Relaxed structures from a DFT study of the aqueous half-reaction [CuF3(H2O)3] + e⁻ ⇌ [CuF3(H2O)3]⁻

They can include metastable forms and fragments. Learned potentials proposed many of the starting structures.

A dissolved species (1 Cu, 3 F, 4 H and 2 O atoms, singlet), relaxed in B3LYP-D4 in a continuum of water:
10
pbc="F F F"
Cu -0.024 -0.175 0.971
F -1.514 -1.126 0.786
F 1.537 0.645 1.199
F -0.741 0.751 2.307
O -0.652 1.311 -0.741
O 0.827 -1.373 -0.234
H 0.091 1.675 -1.248
H 1.531 -0.921 -0.739
H 0.187 -1.714 -0.89
H -1.24 0.926 -1.41

A dissolved species (1 Cu, 3 F, 6 H and 3 O atoms, singlet), relaxed in B3LYP-D4 in a continuum of water:
13
pbc="F F F"
Cu 0.265 -0.061 0.46
F -0.562 1.479 0.811
F 1.072 -1.592 0.038
F 1.183 0.041 1.988
O -1.519 -1.316 1.59
O 1.966 1.17 -0.8
O -0.765 -0.201 -1.147
H -2.122 -1.729 0.953
H -2.087 -0.724 2.107
H 1.636 2.028 -1.111
H 2.242 0.711 -1.609
H -0.201 -0.488 -1.892
H -1.109 0.681 -1.389

A dissolved species (1 Cu, 3 F, 2 H and 1 O atoms, singlet), relaxed in B3LYP-D4 in a continuum of water:
7
pbc="F F F"
Cu 0.156 -0.435 -0.497
F -0.695 -1.703 0.391
F 1.001 0.875 -1.329
F 0.754 -1.607 -1.668
O -0.55 0.826 0.702
H 0.038 1.6 0.811
H -0.704 0.444 1.59

A dissolved species (1 Cu, 3 F, 6 H and 3 O atoms, singlet), relaxed in B3LYP-D4 in a continuum of water:
13
pbc="F F F"
Cu -0.007 -0.149 0.52
F -0.056 -1.855 0.004
F -0.223 -0.62 2.229
F 0.035 1.578 0.961
O 2.432 -0.287 0.774
O -2.418 0.02 0.155
O 0.275 0.354 -1.305
H 2.857 0.57 0.613
H 2.828 -0.878 0.114
H -2.694 0.901 -0.144
H -2.73 -0.579 -0.542
H -0.132 1.225 -1.479
H -0.169 -0.281 -1.9

A dissolved species (1 Cu, 3 F, 6 H and 3 O atoms, triplet), relaxed in B3LYP-D4 in a continuum of water:
13
pbc="F F F"
Cu -0.332 -0.052 0.462
F -2.187 0.242 0.392
F -0.48 -1.665 1.417
F -0.086 1.005 1.996
O 1.687 -0.44 0.331
O -0.522 -1.038 -1.336
O 0.034 1.648 -0.64
H 2.216 0.355 0.523
H 1.913 -1.077 1.033
H -0.066 -1.899 -1.313
H -1.465 -1.249 -1.458
H -0.621 1.756 -1.352
H -0.093 2.415 -0.053

A dissolved species (1 Cu, 3 F, 6 H and 3 O atoms, triplet), relaxed in B3LYP-D4 in a continuum of water:
13
pbc="F F F"
Cu -0.307 0.473 -0.108
F -1.441 0.611 -1.599
F 0.508 2.14 -0.406
F -1.574 1.154 1.102
O 1.042 -0.462 -1.351
O 1.059 0.19 1.404
O -1.021 -1.406 0.344
H 0.799 -0.242 -2.268
H 1.937 -0.101 -1.225
H 0.629 -0.157 2.206
H 1.409 1.064 1.655
H -1.921 -1.315 0.704
H -1.117 -1.949 -0.459

A dissolved species (1 Cu, 3 F, 6 H and 3 O atoms, triplet), relaxed in B3LYP-D4 in a continuum of water:
13
pbc="F F F"
Cu -0.439 0.379 0.019
F -2.031 -0.024 0.93
F -1.322 1.056 -1.495
F -0.235 2.063 0.829
O 0.573 -0.537 1.564
O -0.442 -1.458 -0.915
O 1.399 0.687 -0.854
H 1.299 0.025 1.886
H -0.042 -0.618 2.315
H -1.257 -1.552 -1.44
H -0.466 -2.186 -0.269
H 1.346 0.534 -1.815
H 1.616 1.631 -0.756

A dissolved species with 12 outer waters (1 Cu, 3 F, 30 H and 15 O atoms, triplet), relaxed in B3LYP-D4 in a continuum of water:
49
pbc="F F F"
Cu -0.198 0.51 0.377
F -1.86 -0.181 1.113
F -1.112 1.238 -1.105
F -0.339 2.102 1.382
O 0.769 -0.404 1.934
O 0.113 -1.221 -0.658
O 1.539 1.154 -0.362
H 1.624 0.056 2.116
H 0.188 -0.292 2.741
H -0.618 -1.396 -1.326
H 0.098 -1.967 -0.037
H 1.647 0.866 -1.318
H 1.563 2.17 -0.389
O -2.129 -2.822 1.544
H -1.481 -3.337 1.041
H -1.937 -1.877 1.334
O -3.734 -0.595 -0.849
H -3.094 -0.318 -0.158
H -4.168 -1.392 -0.464
O 1.859 3.729 -0.527
H 2.327 3.699 -1.395
H 2.55 3.844 0.167
O 3.586 3.734 1.644
H 4.523 3.92 1.478
H 3.543 2.763 1.799
O 1.902 0.618 -2.929
H 1.06 0.395 -3.414
H 2.517 -0.107 -3.116
O 3.172 0.951 1.829
H 2.868 0.929 0.894
H 3.964 0.394 1.864
O -0.434 0.092 -4.167
H -0.361 -0.342 -5.03
H -0.972 -0.521 -3.611
O -4.654 -2.92 0.399
H -3.769 -3.013 0.824
H -4.723 -3.674 -0.206
O -1.12 -0.142 3.798
H -1.316 -1.066 4.085
H -1.692 -0.013 3.017
O 2.854 3.246 -3.064
H 3.815 3.223 -3.185
H 2.57 2.303 -3.097
O -1.809 -1.564 -2.437
H -2.603 -1.23 -1.928
H -2.015 -2.475 -2.697
O -1.725 -2.805 4.278
H -0.94 -3.327 4.505
H -1.848 -2.936 3.307
